Simulation summary

According to WC, NiAs-type BaO (-1.2% strain applied along the [1-100] axis) has an energy relative to the unstrained cell of 0.716 meV/atom and a uniaxial stress, positive in tension of -0.938 GPa.